Calculated properties

Calculations on Co$_4$Mn$_3$Sb (I4/mmm) with DFT (r2SCAN) yield a field gradient Vzz (Co) of -1.18 ×10²¹ V/m², a field gradient's asymmetry (Co) of 0.59, a quadrupole coupling size (Co) of 12.0 MHz, a highest NQR line (Co) of 2.48 MHz, a field gradient Vzz (Sb) of 1.25 ×10²¹ V/m² and a field gradient's asymmetry (Sb) of 0.00.
Calculations on Co$_2$YP$_2$ (P4/nmm) with DFT (r2SCAN) yield a field gradient Vzz (Y) of -0.14 ×10²¹ V/m² and a field gradient's asymmetry (Y) of 0.00.
Calculations on RhNiLaCa (Amm2) with DFT (r2SCAN) yield a field gradient Vzz (Ca) of 1.57 ×10²¹ V/m², a field gradient's asymmetry (Ca) of 0.47, a quadrupole coupling size (Ca) of 1.55 MHz, a highest NQR line (Ca) of 0.325 MHz, a field gradient Vzz (La) of -2.46 ×10²¹ V/m² and a field gradient's asymmetry (La) of 0.35.
With DFT (r2SCAN), we obtain for Rh$_3$La$_2$As (R-3m) a field gradient Vzz (La) of 8.43 ×10²¹ V/m², a field gradient's asymmetry (La) of 0.00, a quadrupole coupling size (La) of 42.0 MHz, a highest NQR line (La) of 8.99 MHz, a field gradient Vzz (Rh) of 6.08 ×10²¹ V/m² and a field gradient's asymmetry (Rh) of 0.23.